BiSb2 (Cm) / r2SCAN+rVV10 / average Bader charge of Bi: 0.21 e / average Bader charge of Sb: -0.11 e
CaZn11Ge (C2/m) / r2SCAN meta-GGA / average Bader charge of Ca: 1.35 e / average Bader charge of Zn: -0.07 e / average Bader charge of Ge: -0.58 e
SrCu2(BO3)2 (I4/mcm) / r2SCAN meta-GGA / average Bader charge of Sr: 1.69 e / average Bader charge of Cu: 1.17 e / average Bader charge of B: 2.41 e / average Bader charge of O: -1.47 e
EuRu2As2 (I4/mmm) / r2SCAN meta-GGA / average Bader charge of Eu: 1.40 e / average Bader charge of Ru: -0.28 e / average Bader charge of As: -0.42 e
Zn3TeSe2 (Cc) / r2SCAN+rVV10 / average Bader charge of Zn: 0.75 e / average Bader charge of Te: -0.60 e / average Bader charge of Se: -0.83 e
Ir2Zn3Al8 (Cmmm) / r2SCAN meta-GGA / average Bader charge of Ir: -4.73 e / average Bader charge of Zn: -1.11 e / average Bader charge of Al: 1.60 e
SrCa5Bi6 (P2/m) / r2SCAN+rVV10 / average Bader charge of Sr: 1.34 e / average Bader charge of Ca: 1.37 e / average Bader charge of Bi: -1.37 e
Mn3TiSe6 (R3) / r2SCAN meta-GGA / average Bader charge of Mn: 1.20 e / average Bader charge of Ti: 1.71 e / average Bader charge of Se: -0.88 e